formula  case  functional  remark  direct multiphonon capture cross-section at 300 K (electron capture at charge +1) [cm²]  direct multiphonon capture cross-section at 150 K (electron capture at charge +1) [cm²]  direct multiphonon capture cross-section at 450 K (electron capture at charge +1) [cm²]  direct multiphonon capture coefficient at 300 K (electron capture at charge +1) [cm³/s]  activation energy of the capture cross-section near 300 K (electron capture at charge +1) [eV]
4H-SiC  P-on-C substitution next to an As-on-Si substitution, on the hexagonal site of C and the quasi-cubic site of Si, net spin 1 μB at charge +1 and 0 μB at charge 0  HSE06 + one-dimensional multiphonon theory  one charge is never the lowest (negative U); the same atoms are lower as another defect; from an extrapolated curve; near or past the s-wave limit, so it only shows fast capture; such values missed their lab check badly, and real capture can be far faster  2.5e-13  4.8e-13  1.6e-13  4.9e-06  -0.03